{"formula": "MgIr2Al", "sg": "P4/mmm", "xc": "r²SCAN", "nearest neighbours (Ir–Al) [Å]": 2.58, "nearest neighbours (Mg–Ir) [Å]": 2.68}
{"formula": "P2Se", "sg": "Cm", "xc": "r2SCAN+rVV10", "nearest neighbours (P–P) [Å]": 2.23, "nearest neighbours (P–Se) [Å]": 2.30}
{"formula": "Fe3Pd2", "sg": "P4/mmm", "xc": "r²SCAN", "nearest neighbours (Fe–Fe) [Å]": 2.49, "nearest neighbours (Fe–Pd) [Å]": 2.64}
{"formula": "TiTaAlC", "sg": "P63mc", "xc": "r²SCAN", "nearest neighbours (Ti–C) [Å]": 2.11, "nearest neighbours (Ta–C) [Å]": 2.18, "nearest neighbours (Ti–Al) [Å]": 2.85}
{"formula": "FrFePO4·6H2O", "sg": "Imm2", "xc": "r2SCAN+U", "nearest neighbours (H–O) [Å]": 0.99, "nearest neighbours (P–O) [Å]": 1.55, "nearest neighbours (Fe–O) [Å]": 2.10, "nearest neighbours (Fr–O) [Å]": 3.45}
{"formula": "Ba8Au2In3", "sg": "Cmmm", "xc": "r²SCAN", "nearest neighbours (In–In) [Å]": 3.06, "nearest neighbours (Ba–Au) [Å]": 3.35, "nearest neighbours (Ba–In) [Å]": 3.49}
{"formula": "Sc2PBrCl", "sg": "P3m1", "xc": "r2SCAN+rVV10", "nearest neighbours (Sc–P) [Å]": 2.58, "nearest neighbours (Sc–Cl) [Å]": 2.64, "nearest neighbours (Sc–Br) [Å]": 2.76}
{"formula": "MnPd6Al", "sg": "P4/mmm", "xc": "r²SCAN", "nearest neighbours (Pd–Al) [Å]": 2.72, "nearest neighbours (Pd–Pd) [Å]": 2.72, "nearest neighbours (Mn–Pd) [Å]": 2.76}
{"formula": "LaPdCu2", "sg": "Cmcm", "xc": "r²SCAN", "nearest neighbours (Cu–Cu) [Å]": 2.48, "nearest neighbours (Pd–Cu) [Å]": 2.66, "nearest neighbours (La–Pd) [Å]": 2.92}
{"formula": "HgCdOSe", "sg": "Pca21", "xc": "r²SCAN", "nearest neighbours (Cd–O) [Å]": 2.19, "nearest neighbours (Hg–O) [Å]": 2.26, "nearest neighbours (Hg–Se) [Å]": 2.57}
{"formula": "RuSe2", "sg": "C2/m", "xc": "r2SCAN+rVV10", "nearest neighbours (Ru–Se) [Å]": 2.37}
{"formula": "NbFe4Si2", "sg": "P42/mnm", "xc": "r²SCAN", "nearest neighbours (Fe–Si) [Å]": 2.34, "nearest neighbours (Nb–Si) [Å]": 2.79}
{"formula": "Ag3HfS4", "sg": "P-43m", "xc": "r2SCAN+rVV10", "nearest neighbours (Hf–S) [Å]": 2.40, "nearest neighbours (Ag–S) [Å]": 2.55}
{"formula": "Sr3LaV4O12", "sg": "I4/m", "xc": "r2SCAN+U", "nearest neighbours (V–O) [Å]": 1.87, "nearest neighbours (La–O) [Å]": 2.57, "nearest neighbours (Sr–O) [Å]": 2.70}
{"formula": "V4Ga3Al2", "sg": "C2/m", "xc": "r²SCAN", "nearest neighbours (V–V) [Å]": 2.62, "nearest neighbours (V–Al) [Å]": 2.63, "nearest neighbours (V–Ga) [Å]": 2.68}
{"formula": "Ti5AlPb2", "sg": "I4/mcm", "xc": "r²SCAN", "nearest neighbours (Al–Al) [Å]": 2.58, "nearest neighbours (Ti–Ti) [Å]": 2.58, "nearest neighbours (Ti–Al) [Å]": 2.76, "nearest neighbours (Ti–Pb) [Å]": 2.82}